DFT results

At the HSE06 hybrid DFT level, an O vacancy near the interface of amorphous HfO2 on amorphous InGaZn4O7 (4.3 Å into the amorphous HfO2 from interface 1, at a site bonded to 3 Hf) (remark: one site in one model; shallow levels aren't counted; a lower structure may be missing) shows a stable charge across the gap of amorphous InGaZn4O7 of 2 e.
At the TASK level, O-vacancy defect near the interface of an amorphous Al₂O₃ film on amorphous InGaZn₄O₇ (1.9 Å deep in the a-Al₂O₃ layer measured from interface 1, bonded to 4 Al) (remark: one site in one model; shallow levels aren't counted; a lower structure may be missing) shows a stable charge across the gap of amorphous InGaZn4O7 of 2 e.